When the (0001) face of D019 MoCo₃ (8.1 Å film) is calculated with MACE-MPA-0 (machine-learned potential), the surface energy γ is 2.51 J/m^2.